Crystal & Symmetry & System & Theory & Remark & Isotropic ¹³C hyperfine coupling a [MHz] & Axial ¹³C hyperfine coupling b (A∥ = a + 2b) [MHz] \\
\hline
3C-SiC & F-43m & vacancy of Si next to interstitial H, 3C polytype, charge -1, spin 1, about C3v symmetry, nucleus: C with 1 H at 1.10 Å and 3 Si at 1.86 Å, 3.31 Å from the atom with the most spin & r²SCAN on HSE06 geometries & in a test radical the isotropic part was over 25% off the all-electron value & -4.82 & -0.05 \\